Simulation summary

The (100) surface of Ti4Fe [I4/m] (7.1 Å film) was studied in vdW-DF-cx (remark: doubtful: it includes the strain energy of another functional's geometry), where its surface formation energy equals 2.53 J m⁻².

Within PET-MAD-S 1.6 (machine-learned potential), the (11-20) surface of FrKI2 [R-3m, no. 166] (t_film = 13.0 Å) is found to have a surface formation energy of 0.18 J m⁻².

The (110) surface of HfAuAg [P4/mmm, no. 123] (t_film = 9.9 Å) was studied in r²SCAN+SOC (remark: doubtful: it includes the strain energy of another functional's geometry), where its surface formation energy equals 1.28 J m⁻².

The (100) surface of ZrCoSi3 [Cmmm] (3.8 Å film) was studied in HSE06 (remark: doubtful: it includes the strain energy of another functional's geometry), where its surface formation energy equals 1.57 J m⁻².

The (110) surface of Fe2Co2Ni [I4mm] (6.9 Å film) was studied in BEEF-vdW (remark: doubtful: it includes the strain energy of another functional's geometry), where its surface formation energy equals 2.30 J m⁻².

The (10-10) surface of ScRhAs [P-62m, no. 189] (t_film = 22.7 Å) was studied in r2SCAN, where its surface formation energy equals 1.65 J m⁻².

Within BLYP, the (110) surface of LuAu4 [I4/m, no. 87] (t_film = 14.1 Å) (remark: doubtful: it includes the strain energy of another functional's geometry) is found to have a surface formation energy of 0.71 J m⁻².

The (010) surface of Bi3AsSe3 [P21/m] (10.5 Å film) was studied in vdW-DF3-opt1 (remark: doubtful: it includes the strain energy of another functional's geometry), where its surface formation energy equals 0.55 J m⁻².